Computed values

| Formula | Symmetry | Theory | Remark | Total magnetic moment per atom [μB/atom] |
|---|---|---|---|---|
| Cu7Se4 | I41, #80 | r2SCAN | - | 0.00 |
| CdSn27O42 | R3, #146 | rev-vdW-DF2 | - | 0.00 |
| CoNi2Ge4 | C2/m | r2SCAN | - | 0.00 |
| Mg27Cd8SiTe36 | P-4m2, #115 | HSEsol | - | 0.00 |
| InNHCl | Pmn21 | HSE06+D3 | - | 0.00 |
| PrClF2 | P21/m, #11 | r2SCAN | 4f moments left out | 0.00 |
| LiBeVO4 | I-4, #82 | PBE0 | - | 0.00 |
| Ni3GaSb | P-6m2, #187 | r2SCAN | - | 0.00 |
| ScNbFeAl3 | R3m | r2SCAN | - | 0.63 |
| Pd5Au4In | Cmmm, #65 | r2SCAN | - | 0.00 |
| germanium ditelluride | P21/c, #14 | r2SCAN+D4 | - | 0.00 |
| MgScReN4 | P4122, #91 | r2SCAN | - | 0.00 |
| copper zinc silicon sulfide | P21/m, #11 | r2SCAN+rVV10 | - | 0.00 |
| Na4Pb2Si3O12 | R-3c, #167 | r2SCAN | - | 0.00 |
| Hg2CdTeSeS | Cc, #9 | r2SCAN | - | 0.00 |
| NbSi | Cmcm, #63 | r2SCAN | - | 0.00 |
| Ti4CuAu3 | Pmm2, #25 | LDA | - | 0.00 |
| ordered Cu3Mg1.2Cd0.8SbO6 | P-1, #2 | r2SCAN+rVV10 | - | 0.00 |
| SiC3 | I-42d, #122 | r2SCAN+rVV10 | - | 0.00 |
| Bi8Mo7Se14S12 | P3, #143 | r2SCAN+rVV10 | - | 0.00 |
| Yb2Pd6Si | R-3m | LDA | the magnetic order is undecided | 0.05 |
| ZnGaAsTe | P-3m1 | r2SCAN+rVV10 | - | 0.00 |
| Na3Ti14N18 | C2/m | r2SCAN | - | 0.00 |
| nickel iodate | Pa-3, #205 | r2SCAN+U | - | 0.00 |
| Ni6Pd5Ge6 | I4/mmm, #139 | r2SCAN | - | 0.00 |
| MgSnS3 | Cmc21, #36 | rev-vdW-DF2 | - | 0.00 |
| Sc5ZrN6 | C2/m, #12 | r2SCAN | - | 0.00 |
| SrPdS2 | I41/amd, #141 | r2SCAN+rVV10 | - | 0.00 |
| HfAl2Ge | I4/mmm, #139 | r2SCAN | - | 0.00 |
| Na5Y4Si4O17 | I-4, #82 | r2SCAN | the magnetic order is undecided | 0.03 |
| Sc6V21C26 | Fm-3m, #225 | r2SCAN | - | 0.00 |
| Rb2Sr2GeNb2O10 | P4/mmm | r2SCAN | - | 0.00 |